PET-MAD-S 1.6 (machine-learned potential) gives Rb$_2$ZnPo$_2$ in Ibam a bulk modulus of 17 GPa.
PBEsol predicts that V$_3$Ta$_2$Al in P4/mmm (lattice fixed to that of V$_3$W$_2$Al) has a bulk modulus of 220 GPa.
rVV10 gives carbon disulfide (CS$_2$) in Pa$\bar{3}$ a bulk modulus of 9 GPa.
r2SCAN predicts that ScMgAg$_2$Au$_3$ in C2 has a bulk modulus of 108 GPa.